DFT results

| crystal | symmetry | case | theory | remark | E_surf [J/m²] |
|---|---|---|---|---|---|
| monoclinic ordered In₀.₅Al₀.₅P₀.₂₅As₀.₇₅ | Cm | (0 1 0) facet, 10.3 Å film | GGA-PBEsol | - | 0.68 |
| ZrTiN2 | P4/mmm | (110) surface, 8.8 Å film | BLYP | doubtful: it includes the strain energy of another functional's geometry | 0.96 |
| rhombohedral ordered PbS₀.₅Se₀.₅ | R3̄m | (112̄0) facet, 8.5 Å film | GGA-PBEsol | - | 0.36 |
| rocksalt scandium nitride | - | (1 1 0) facet, 7.9 Å film | RPBE | doubtful: it includes the strain energy of another functional's geometry | 2.58 |